formula & symmetry & functional & result \\
\hline
Mg2YLa & P4/mmm, No. 123 & r²SCAN & permittivity at 633 nm (ε1) -6.4; permittivity at 633 nm (ε2) 19 \\
NaLiMnTe2 & P3m1 & r2SCAN+rVV10 & mean Bader basin volume (Na) 10.2 Å³; mean Bader basin volume (Li) 3.8 Å³; mean Bader basin volume (Mn) 17.2 Å³; mean Bader basin volume (Te) 50.9 Å³ \\
KTlVCl4 & I4mm & r2SCAN+U+rVV10 & distance to the next valence band of its spin 0.00 eV \\
Mg2Rb2HF5 & P4/mmm, No. 123 & r²SCAN & mean Bader basin volume (Rb) 21.3 Å³; mean Bader basin volume (Mg) 4.9 Å³; mean Bader basin volume (H) 12.1 Å³; mean Bader basin volume (F) 14.0 Å³ \\
CrCu2Cl6 & P-1, No. 2 & r2SCAN+U+rVV10 & theoretical band gap 0.00 eV \\
Hf2V3Ga4 & P21/c & r²SCAN & net moment 0.10 μB per atom \\
FeLuPoO6 & P-31c, No. 163 & r2SCAN+U & volume 12.8 Å³ per atom \\
Mo3RbCs2F12 & R-3m, No. 166 & r2SCAN+U & energy of formation -2.92 eV per atom \\